hexagonal antiperovskite Ba<sub>3</sub>SbN, temperature: 300, mass of: Sb, mass: 209.0 | Boltzmann equation in r2SCAN+rVV10, with Sb's mass set to 209 | Tr(κ<sub>ph</sub>)/3 at T = 300 K from the phonon Boltzmann equation at the r2SCAN level, with one atomic species assigned a different mass: 1.38 W/m·K | lattice thermal conductivity along the most conductive direction at 300 K (BTE, r2SCAN, atomic mass of one element changed): 2.55 W/m·K | κ<sub>lat</sub> along the lowest-conductivity axis (T = 300 K, BTE, r²SCAN, mass of one atomic species changed): 0.80 W/m·K | ratio of κ<sub>ph</sub> along the most conductive direction to that along the least conductive at 300 K with one element assigned a different mass (Boltzmann transport, r²SCAN meta-GGA): 3.19 | isotopically pure average lattice thermal conductivity at 300 K (r2SCAN, BTE, one element's mass changed): 1.38 W/m·K | r²SCAN BTE mode-averaged phonon linewidth normalized by frequency at 300 K with mass substitution on one element: 4.35 %
NiCrO<sub>4</sub>·H<sub>2</sub>O [No. 15] | Boltzmann equation in r2SCAN+U (remark: without scattering by spins) | κ<sub>L</sub>,max/κ<sub>L</sub>,min at 300 K from the r²SCAN+U phonon BTE: 1.43 | lowest directional κ<sub>L</sub> at 300 K (r2SCAN+U, phonon BTE): 2.95 W/m·K | average lattice thermal conductivity at 300 K (r2SCAN+U): 3.74 W/m·K
Y<sub>5</sub>CuS<sub>4</sub> [No. 87] | HSE06 | D<sub>calc</sub>: 4.94 g/cm³ | decomposition energy ΔE<sub>d</sub> (compound minus competing phases): 6 meV/atom
CaLaFeSbO6 [P1] | r2SCAN+U | calculated direct band gap: 2.21 eV | calculated SOC-corrected band gap: 2.22 eV
ScIn<sub>2</sub>S<sub>4</sub> [No. 166] | r2SCAN+rVV10 | modulus of rigidity: 10 GPa | Young's modulus (Y): 27 GPa
Fe<sub>2</sub>TiO<sub>5</sub> [No. 15] | r2SCAN | ΔH<sub>f</sub>: -2.3 eV per atom; vs expt.: Fe2TiO5 (pseudobrookite, Cmcm): formation enthalpy = -1753.5 kJ/mol (298 K)
La<sub>4</sub>InSb<sub>2</sub> [No. 122] | r2SCAN+rVV10 | ω<sub>p</sub>,mid/ω<sub>p</sub>,max (principal values): 0.94 | solar absorptance of a flat surface: 54 % | visible light transmittance of a film 10 nm thick: 35 % | localised surface plasmon Q factor (−ε<sub>1</sub>/ε<sub>2</sub>) for 633 nm light: 0.00 | R(633 nm): 39 % | reflectance difference between polarizations at 633 nm: 2 points
Yb<sub>2</sub>MgS<sub>4</sub> [No. 227] | r2SCAN | D<sub>calc</sub>: 4.96 g/cm³ | decomposition energy ΔE<sub>d</sub> (compound minus competing phases): 57 meV/atom | atomization energy per atom: 4.42 eV per atom
chalcopyrite LiGaTe<sub>2</sub> | Boltzmann equation in the hybrid HSE06 | ratio of coherences' conductivity κ<sub>C</sub> to total lattice thermal conductivity at 300 K (Boltzmann equation, HSE06): 1.28 % | κ<sub>L</sub> anisotropy (max/min) at 300 K from the HSE06 phonon BTE: 1.42 | HSE06-BTE phonon thermal conductivity at 300 K, minimised over all directions: 5.95 W/m·K | mean relative phonon linewidth at 300 K (BTE, HSE06): 1.08 % | directionally averaged HSE06 κ<sub>L</sub> at 300 K: 6.8 W/m·K
CoSc<sub>7</sub>Cl<sub>12</sub> [No. 148] | r2SCAN+rVV10 | cell volume per atom: 23 Å³/atom
orthorhombic-I HfO<sub>2</sub> | HSE06+D3 | ΔH<sub>f</sub>: -3.7 eV per atom; vs expt.: HfO2 (monoclinic, P21/c): formation enthalpy = -1144.7 kJ/mol (298 K)
RbAlTi<sub>3</sub>O<sub>8</sub> [No. 8] | r2SCAN | cell volume per atom: 11 Å³/atom
(001) Sc<sub>4</sub>SeS<sub>4</sub> surface [No. 12] | r2SCAN | electron work function: 4.0 eV
Rb<sub>4</sub>In<sub>2</sub>S<sub>5</sub> [No. 2] | AMSET (on r2SCAN's bands) | electron mobility (μ<sub>e</sub>) in the PD: 16.3 cm²/(V s) | μ<sub>p</sub> in the photodiode: 0.2 cm²/(V s)
Sr3Ga2O6 [Cmce] | r2SCAN | cell volume per atom: 16 Å³/atom
LaZn<sub>9</sub>Al<sub>2</sub> [No. 141], gap: HSE06, wavelength: 365, period: 100, width: 30, height: 150 | r2SCAN, with independent particles | index of refraction of the film at 365 nm: 1.87 | k (film, λ = 365 nm): 3.96
CaLaN<sub>4</sub> [No. 123] | r2SCAN | calculated band gap: 0.0 eV
AgMnO<sub>2</sub> [No. 12] | r2SCAN+U | D<sub>calc</sub>: 6.42 g/cm³ | decomposition energy ΔE<sub>d</sub> (compound minus competing phases): -12 meV/atom
ScV<sub>5</sub>Ge<sub>5</sub> [No. 12] | r2SCAN | D<sub>calc</sub>: 6.73 g/cm³ | decomposition energy ΔE<sub>d</sub> (compound minus competing phases): 18 meV/atom | atomization energy per atom: 4.73 eV per atom | density of states at the Fermi energy: 0.54 per eV per atom
zincblende MgS | r2SCAN+rVV10, from the elastic constants | polycrystalline longitudinal sound velocity: 6.53 km s⁻¹ | polycrystalline transverse sound velocity: 3.15 km s⁻¹ | elastic Debye temperature: 367 K
Ge<sub>19</sub>Sb<sub>4</sub>I<sub>4</sub> [No. 218] | r2SCAN0 | ΔH<sub>f</sub>: -0.1 eV per atom
(110) wolframite-type ScTaO<sub>4</sub> surface [No. 13] | r2SCAN | E<sub>surf</sub>: 1.4 J/m2
rhombohedral CdSnO<sub>3</sub> | rev-vdW-DF2 | ΔH<sub>f</sub>: -1.6 eV per atom
AlSiTe [No. 166] | r2SCAN+D4 | modulus of rigidity: 21 GPa | Young's modulus (Y): 51 GPa
CsZnPO4 [Pna21] | TASK | calculated TASK lowest direct band gap minus fundamental band gap: 0.00 eV
Pb<sub>2</sub>AsI [No. 166] | HSE06 | calculated band gap: 0.0 eV
(121) In<sub>2</sub>TeS<sub>4</sub> surface [No. 87] | r2SCAN+rVV10 | E<sub>surf</sub>: 0.5 J/m2
Ta<sub>3</sub>VSe<sub>6</sub> [No. 182] | r2SCAN+rVV10 | ΔH<sub>f</sub>: -1.0 eV per atom
(001) HfTaSe surface [No. 129] | r2SCAN+rVV10 | E<sub>surf</sub>: 0.3 J/m2
rock-salt HfC [Fm-3m], spin-orbit: if heavy | the bands' velocities (r2SCAN, with PBEsol's spin-orbit correction) | unscreened plasma frequency (r2SCAN, spin-orbit corrected where applicable): 3.38 eV
YCuSn<sub>2</sub> [No. 63] | r2SCAN | cell volume per atom: 23 Å³/atom
Ba<sub>3</sub>Al<sub>2</sub>Ge<sub>3</sub> [No. 189], spin-orbit: if heavy | r2SCAN | Allen–Dynes logarithmic average frequency: 11.7 meV | clean-limit λ<sub>L</sub> (r2SCAN, SOC-corrected where applicable): 128 nm | ξ<sub>clean</sub> (r²SCAN, incl. spin-orbit coupling correction, if any): 2658 nm | λ × mean-squared phonon energy from r2SCAN (SOC correction included, if any): 113 meV²